Calculated properties

Compound; System; Method; Remark; Result
gaseous AsH(tBu)⁻; singlet, anion of: (tert-butyl)hydridoarsenic; ωB97X-D3(BJ); -; "As-H distance (center to ligand) 1.539 Å; As-C distance (center to ligand) 2.020 Å; C-As-H angle 94 degrees"
gaseous AsH2(OEt)⁺; doublet, cation of: ethoxyarsine; ωB97X-D3(BJ); -; "As-H distance (center to ligand) 1.508 Å; As-O distance 1.705 Å; H-As-H angle 109 degrees; smallest H-As-O angle 101 degrees; largest H-As-O angle 109 degrees"
gaseous AsHF⁺; singlet, cation of: fluorohydridoarsenic; ωB97X-D3(BJ); -; "As-H distance 1.532 Å; As-F distance 1.669 Å; F-As-H angle 95 degrees"
gaseous AsH(vinyl)⁻; singlet, anion of: hydrido(vinyl)arsenic; ωB97X-D3(BJ); -; "As-H distance (center to ligand) 1.535 Å; As-C distance (center to ligand) 1.916 Å; C-As-H angle 95 degrees"
gaseous AsH2(CF3); name: (trifluoromethyl)arsine; ωB97X-D3(BJ); -; "As-H distance (center to ligand) 1.514 Å; As-C distance 1.999 Å; C-As-H angle 92 degrees; H-As-H angle 93 degrees"
gaseous AsH2(OSiMe3)⁻; doublet, anion of: (trimethylsiloxy)arsine; ωB97X-D3(BJ); -; "As-H distance (center to ligand) 1.519 Å; As-O distance 2.459 Å; H-As-H angle 93 degrees; smallest H-As-O angle 81 degrees; largest H-As-O angle 84 degrees"
gaseous AsHPh⁺; singlet, cation of: hydrido(phenyl)arsenic; ωB97X-D3(BJ); -; "As-H distance (center to ligand) 1.523 Å; As-C distance (center to ligand) 1.827 Å; C-As-H angle 96 degrees"
gaseous AsH2(SiH3); -; PBE0-D3(BJ); -; "As-H distance (centre to ligand) 1.519 Å; As-Si distance (centre to ligand) 2.365 Å; intrinsic atomic orbital charge on the central As -0.07 e; Bader charge on the central As 0.10 e"
gaseous AsHI⁻; singlet, anion of: hydridoiodoarsenic; ωB97X-D3(BJ); -; "As-H distance 1.529 Å; As-I distance 2.613 Å; H-As-I angle 92 degrees"
gaseous AsH2(SiMe3); name: (trimethylsilyl)arsine; ωB97X-D3(BJ); -; "As-H distance (center to ligand) 1.520 Å; As-Si distance 2.353 Å; H-As-H angle 93 degrees; H-As-Si angle 93 degrees"
gaseous AsH2(CF3)⁻; doublet, anion of: (trifluoromethyl)arsine; ωB97X-D3(BJ); the ion is at best metastable; "As-H distance (center to ligand) 1.521 Å; As-C distance 2.621 Å; C-As-H angle 82 degrees; H-As-H angle 93 degrees"
gaseous AsH2(nPr); -; PBE0-D3(BJ); -; "As-H distance (centre to ligand) 1.522 Å; As-C distance (centre to ligand) 1.973 Å; intrinsic atomic orbital charge on the central As 0.20 e; Bader charge on the central As 0.81 e"